Crystal; Symmetry; Case; Method; Result
YPdAu; Cmcm; (130) slab; the study of adsorption in HSE06+D4 (starting from r²SCAN's structures); "energy change on carbon adsorption using the HSE06 hybrid functional with Grimme's D4 dispersion 3.47 eV; CH3 adsorption energy (HSE06+D4) 0.31 eV; E_ads(C) − E_ads(CH3) (HSE06+D4) 3.16 eV"
LaRuGa2; Pnma; -; r²SCAN+rVV10; "elongation of the equilibrium morphology 1.07; flatness of the equilibrium crystal shape 1.03; Wulff area fraction of the main facet family 20 %; area-averaged γ of the equilibrium crystal shape (ECS) 1.413 J/m²; formation energy ΔE_f for a 5 nm crystallite -0.426 eV atom⁻¹; sphericity Ψ of the equilibrium particle shape 0.96"
Hf5TaN6; C2/m; -; r2SCAN; "volumetric mass density 14.03 g/cm^3; formation energy ΔE_cp relative to the most competing phases 88 meV/atom; cohesive energy per atom 7.45 eV atom⁻¹; N(E_F) 0.31 per eV per atom"
CuBe2GaTe4; I-42m; -; HSE06+D3; mean atomic volume 23.7 Å³ per atom
Ba2Mg15Al2; C2/m; -; r²SCAN+rVV10; net spin moment 0.00 Bohr magnetons per atom
Zr5CN4; R-3m; -; r2SCAN; mean atomic volume 12.3 Å³ per atom
Gd2Mo3O12; C2/c; -; r2SCAN; "ΔG(*OH) 2.39 eV; OER overpotential 1.20 V; reaction Gibbs energy ΔG of the OH-to-O step 2.43 eV; absolute deviation of ΔG_O − ΔG_OH from 1.6 eV 0.83 eV"
Cu2ZnGeTe2S2; Pmn21; -; HSE06 with spin-orbit coupling; calculated bandgap 1.34 eV